First-principles data

According to r2SCAN, the 193Ir nuclear gamma resonance (NGR) spectrum of Tb3Ir3Ga8 [Immm] has an average Mössbauer isomer shift (IS) referenced to iridium metal of -0.22 mm/s.

According to r2SCAN, the 193Ir Mössbauer spectrum of CoIr6B3 [P21/m] has an average Mössbauer isomer shift (IS) referenced to iridium metal of -0.08 mm/s.

According to r2SCAN, the 193Ir Mössbauer spectrum of Y2CoIr4Si3 [P-4m2] has an average Mössbauer isomer shift (IS) referenced to iridium metal of 0.73 mm/s.

According to r2SCAN, the 193Ir nuclear gamma resonance (NGR) spectrum of Y2Rh2Ir3B4 [Fmmm] has an average Mössbauer isomer shift (IS) referenced to iridium metal of -0.10 mm/s.

According to r2SCAN, the 193Ir nuclear gamma resonance (NGR) spectrum of Ba4ZnIr3O12 [R-3m] has an average Mössbauer isomer shift (IS) referenced to iridium metal of -0.35 mm/s.

At the r2SCAN level, the 193Ir nuclear gamma resonance (NGR) spectrum of Y2Ir3PdGe4 [P-4m2] shows an average Mössbauer isomer shift (IS) referenced to iridium metal of 0.39 mm/s.

At the r2SCAN level, the 193Ir nuclear gamma resonance (NGR) spectrum of Ti5VIr6 [Immm] shows an average Mössbauer isomer shift (IS) referenced to iridium metal of 1.23 mm/s.

At the r2SCAN level, the 193Ir nuclear gamma resonance (NGR) spectrum of Ca2Ir2InSn3 [Cm] shows an average Mössbauer isomer shift (IS) referenced to iridium metal of -0.06 mm/s.

At the r2SCAN level, the 193Ir nuclear gamma resonance (NGR) spectrum of Hf4RuIr3 [I4/mmm] shows an average Mössbauer isomer shift (IS) referenced to iridium metal of 1.44 mm/s.

According to r2SCAN, the 193Ir nuclear gamma resonance (NGR) spectrum of Y4RuIr3 [P4/mmm] has an average Mössbauer isomer shift (IS) referenced to iridium metal of 1.25 mm/s.

At the r2SCAN level, the 193Ir Mössbauer spectrum of La2YIr4Ge3 [P-4m2] shows an average Mössbauer isomer shift (IS) referenced to iridium metal of 0.36 mm/s.

At the r2SCAN+rVV10 level, the 193Ir nuclear gamma resonance (NGR) spectrum of PbIrCl6 [P-1] shows an average Mössbauer isomer shift (IS) referenced to iridium metal of -1.05 mm/s.

According to r2SCAN, the 193Ir nuclear gamma resonance (NGR) spectrum of Mg3Ir4Al7 [C2/m] has an average Mössbauer isomer shift (IS) referenced to iridium metal of 0.81 mm/s.

At the r2SCAN level, the 193Ir nuclear gamma resonance (NGR) spectrum of Y2Ir4AlGe3 [P-4m2] shows an average Mössbauer isomer shift (IS) referenced to iridium metal of 0.31 mm/s.

At the r2SCAN level, the 193Ir nuclear gamma resonance (NGR) spectrum of Zr6Fe2Ir [Immm] shows an average Mössbauer isomer shift (IS) referenced to iridium metal of 1.72 mm/s.

According to r2SCAN, the 193Ir nuclear gamma resonance (NGR) spectrum of LaIr2Sn4 [Pnma] has an average Mössbauer isomer shift (IS) referenced to iridium metal of -0.41 mm/s.